First-principles data

Q: What does DFT (PBEsol) give for Pd$_{3}$Ti$_{2}$ (space group C2/m)?
A: The enthalpy of formation is -0.60 eV/atom.

Q: What does SCAN give for Mg2ZnS3 (space group P63/mcm)?
A: The average volume per atom is 18.5 Å³ per atom.

Q: What does HSE06 hybrid DFT give for Mo$_{2}$ZrC (space group Cmmm)?
A: The mean density of states in a window of roughly ±0.2 eV centred on E$_{F}$ is 0.548 states/eV per atom and the Fermi-surface average of v$_{F}$ is 3.857 10⁵ m/s.

Q: What does DFT (PBEsol) give for Ga$_{7}$As$_{6}$P (space group I$\bar{4}$m2)?
A: The electron effective mass m* is 0.04 mₑ.

Task: estimate the r2SCAN meta-GGA result for rocksaline MoMgN$_{2}$ (+2.4% biaxial strain in the (11-20) plane, other dimensions held) (remark: without LO-TO splitting).
Answer: ω$_{max}$(Γ) 749 cm^-1

Q: What does MACE-MPA-0 (machine-learned potential) give for AlNi$_{2}$Mg (space group P4/mmm)?
A: The shear modulus (VRH average) is 52.24 GPa, the Young's modulus (Voigt–Reuss–Hill average) is 135.6 GPa, the second-order elastic constant C$_{11}$ is 152.4 GPa, the second-order elastic constant C$_{12}$ is 91.94 GPa, the second-order elastic constant C$_{13}$ is 96.54 GPa and the second-order elastic constant C$_{33}$ is 134.8 GPa.

Q: What does DFT (PBEsol) give for AlWMoTi$_{3}$ (space group I4/mmm)?
A: The minimum optical phonon frequency ω$_{min}$ at the Γ point (imaginary modes negative) is 96.65 cm^-1.

Q: What does r2SCAN meta-GGA give for ordered CdS$_{0.8}$Te$_{0.2}$ (space group I$\bar{4}$m2)?
A: The average volume per atom is 27.2 Å³ per atom.

Q: What does HSE06 hybrid DFT give for rock-salt BaO (space group Fm$\bar{3}$m)?
A: The calculated bandgap is 3.34 eV.
In experiments on BaO (Fm-3m), the band gap is 4.2 eV (single crystal).

Task: estimate the DFT-LDA result for Ga$_{6}$N$_{2}$P$_{3}$As (space group P3m1) (+2% biaxial strain in the (0001) plane).
Answer: average volume per atom 17.7 Å³ per atom

Q: What does r2SCAN meta-GGA give for ordered Sr$_{0.5}$Ca$_{0.5}$HfO$_{3}$ (space group Imm2) (remark: doubtful: two programs disagree under PBEsol)?
A: The enthalpy of formation is -3.63 eV/atom.

Q: What does r2SCAN meta-GGA give for Ir$_{2}$FeMn (space group I$\bar{4}$m2) (remark: without LO-TO splitting)?
A: The ω$_{max}$(Γ) is 281 cm^-1.

Q: What does rVV10 give for ZrHf$_{2}$S$_{2}$Se$_{4}$ (space group P3m1)?
A: The direction-averaged hole mass m$_{h}$ (harmonic mean) is 0.271 mₑ.

Task: estimate the DFT-LDA result for Tl$_{3}$IBr$_{2}$ (space group Immm) (remark: doubtful).
Answer: electron effective mass m* 0.26 mₑ

Task: estimate the r2SCAN meta-GGA result for Ga$_{5}$N$_{2}$P$_{2}$As (space group Imm2) (remark: without LO-TO splitting).
Answer: ω$_{max}$(Γ) 514 cm^-1

Task: estimate the DFT-LDA result for Ti2WAl (space group P4/mmm).
Answer: calculated bandgap 0.00 eV

Task: estimate the HSEsol result for Y3LuO (space group Pm-3m).
Answer: average volume per atom 23.2 Å³ per atom

Task: estimate the PBEsol on HSE06 bands+SOC result for KLiMgTe2 (space group I-4m2).
Answer: spherically averaged electron mobility μ$_{n}$ (300 K) 108.1 cm2/V·s, μ$_{e}$ in the basal plane at 300 K 113.7 cm2/V·s and μ$_{e}$,∥c (300 K) 96.90 cm2/V·s

Task: estimate the MACE-MPA-0 (machine-learned potential) result for Ba2AgAs (space group Fm-3m).
Answer: K$_{0}$ 26 GPa

Q: What does r2SCAN meta-GGA give for GaRh$_{5}$CoMo (space group Pmmm)?
A: The mean density of states in a window of roughly ±0.4 eV centred on E$_{F}$ is 0.750 states/eV per atom, the highest zone-center phonon frequency of the computed cell is 251.9 cm^-1 and the MoRh$_{6}$Ga–MoCo$_{6}$Ga mixing energy (P4/mmm endmembers as reference) is 9.267 meV/atom.

Q: What does r2SCAN meta-GGA give for MgAg$_{2}$SiS$_{3}$Se (space group Cm) (remark: without LO-TO splitting)?
A: The ω$_{max}$(Γ) is 498 cm^-1.

Task: estimate the WC result for GaAl3N2P2 (space group P3m1).
Answer: K$_{0}$ 117 GPa

Task: estimate the vdW-DF2 result for GaTlSrP$_{2}$ (space group C2/m).
Answer: enthalpy of formation -0.58 eV/atom

Task: estimate the DD-RSH-CAM result for Zn$_{3}$S$_{2}$Te (space group I$\bar{4}$m2).
Answer: calculated bandgap 2.43 eV